DFT results

r2SCAN run on Co7Fe9 (Pm-3m, no. 221) finished: per-axis rms displacement of Fe atoms from equilibrium at 298 K = 0.058 angstrom, per-axis rms displacement of Co atoms from equilibrium at 298 K = 0.058 angstrom
r2SCAN run on Na2C2O4N8·3H2O (C2) finished: ε(0) = 5.0
r2SCAN run on BaO3Sn2 (C2/c, no. 15) finished: E above hull = 83 meV per atom, E_coh = 4.82 eV/atom, crystal density = 5.60 g/cm^3, DFT+SOC formation energy = -1.963 eV/atom
r2SCAN+SOC run on HgSnS (P21/m), electrons (remark: The undoped crystal's own electrons and holes change the coefficient by 10 μV/K or more up to 10²⁰ per cm³ at 300 K, up to 10²⁰ at 600 K and up to 10²⁰ at 900 K, and the second set's often at heavier doping and lower temperature too. Those values, of which some even have their sign reversed, hang on the overlap, and on giving electrons and holes the same relaxation time. r2SCAN can close a real gap. HSE06 gives these bands no gap) finished: maximum power factor divided by relaxation time at 300 K = 14 ×10¹⁰ W/(m K² s), maximum power factor divided by relaxation time at 600 K = 44 ×10¹⁰ W/(m K² s), maximum power factor divided by relaxation time at 900 K = 76 ×10¹⁰ W/(m K² s)
r2SCAN+SOC run on BeF4H4LiN (Pna21, no. 33), electrons in the conduction band finished: S at carrier concentration 1e+18 cm⁻³ and T = 600 K = -527 μV/K, S at carrier concentration 1e+19 cm⁻³ and T = 600 K = -330 μV/K, S at carrier concentration 1e+20 cm⁻³ and T = 600 K = -150 μV/K
r2SCAN run on Ag2O7Ru2 (C2/m, no. 12) finished: formation energy from the elements = -0.70 eV/atom
r2SCAN run on CdNaS3Sb (C2/c, no. 15) finished: optical permittivity ε_opt = 6.43, ionic dielectric constant = 8.22, refr. index = 2.54, Δn = 0.130, normal-incidence reflectivity from ε_∞ = 0.189, electronic polarizability α_e = 21.8 Å³ per formula unit
r2SCAN+rVV10 run on fluorite-type Cl2Sr (Fm-3m, no. 225) finished: per-axis rms displacement of Sr atoms from equilibrium at 0 K = 0.046 angstrom, per-axis rms displacement of Cl atoms from equilibrium at 0 K = 0.059 angstrom